{"formula": "BiOI (bismuth oxyiodide)", "case": "2D sheet, ε_biax = +2.25% in plane", "xc": "HSE06@PBE", "electron affinity [eV]": 4.89}
{"formula": "Ga₂TeSe", "case": "2D sheet", "xc": "HLE17", "remark": "doubtful", "electron affinity [eV]": 5.30}
{"formula": "AmOBr (americium oxybromide)", "case": "2D sheet", "xc": "PBEsol+U", "electron affinity [eV]": 4.82}
{"formula": "Ge₂SeTe", "case": "2D sheet, ε_biax = +1.5% in plane", "xc": "HLE17", "remark": "doubtful", "electron affinity [eV]": 4.45}
{"formula": "SnS₂ (tin disulfide)", "case": "2D sheet, ε_biax = +1% in plane", "xc": "PBEsol", "electron affinity [eV]": 5.28}
{"formula": "InGa₂TeSe₂", "case": "2D sheet", "xc": "SCAN", "remark": "doubtful", "electron affinity [eV]": 3.90}
{"formula": "AgF (silver fluoride)", "case": "2D sheet, ε_biax = -2% in plane", "xc": "HSE06", "electron affinity [eV]": 5.81}
{"formula": "GeSb₂Te₄ (GST124)", "case": "2D sheet, uniaxial strain of -2% parallel to the shortest primitive vector", "xc": "HSE06@PBE", "remark": "doubtful: the k-points may have missed a band edge, or a crossing of bands", "electron affinity [eV]": 4.44}
{"formula": "Hf₄ZrSe₁₀", "case": "2D sheet, ε_biax = +1.5% in plane", "xc": "LDA", "electron affinity [eV]": 5.23}
{"formula": "B2NAs", "case": "sheet", "xc": "HSE06", "electron affinity [eV]": 3.60}
{"formula": "CdSn5O6", "case": "sheet", "xc": "HSE06", "remark": "doubtful: this k-mesh is coarse for a metal", "electron affinity [eV]": 3.02}
{"formula": "Sn₃S₄Se₂", "case": "2D sheet, ε_biax = +1.5% in plane", "xc": "PBEsol+D3", "electron affinity [eV]": 5.19}
{"formula": "InTe (indium monotelluride)", "case": "2D sheet", "xc": "r²SCAN", "electron affinity [eV]": 3.78}
{"formula": "InSiTe₃", "case": "2D sheet, ε_biax = +1.5% in plane", "xc": "HSE06", "electron affinity [eV]": 4.33}
{"formula": "Mo₂S₂SeTe", "case": "2D sheet, ε_biax = +1.6% in plane", "xc": "LDA", "remark": "doubtful", "electron affinity [eV]": 4.60}
{"formula": "BiOBr (bismuth oxybromide)", "case": "2D sheet", "xc": "PBEsol", "electron affinity [eV]": 4.81}
{"formula": "Sb₂SeS₂", "case": "2D sheet, ε_biax = -1.5% in plane", "xc": "PBEsol", "electron affinity [eV]": 4.25}
{"formula": "SnGeS4", "case": "sheet, on the lattice of SnGeSe4", "xc": "vdW-DF-cx", "electron affinity [eV]": 5.89}
{"formula": "GeBiSbTe₄", "case": "2D sheet, ε_biax = +1.2% in plane", "xc": "HSE06", "remark": "doubtful", "electron affinity [eV]": 5.01}
{"formula": "Pt₂SSe₃", "case": "2D sheet", "xc": "HSE03", "remark": "doubtful", "electron affinity [eV]": 4.50}
{"formula": "SnGeS₃", "case": "2D sheet", "xc": "BLYP", "electron affinity [eV]": 3.46}
{"formula": "Ge2S3Se", "case": "sheet", "xc": "r2SCAN-L", "electron affinity [eV]": 5.59}
{"formula": "WMoO₆", "case": "2D sheet, ε_biax = +1% in plane", "xc": "LDA", "remark": "doubtful", "electron affinity [eV]": 7.68}
{"formula": "MgCl₂ (magnesium chloride)", "case": "2D sheet, ε_biax = +1% in plane", "xc": "WC", "electron affinity [eV]": 2.07}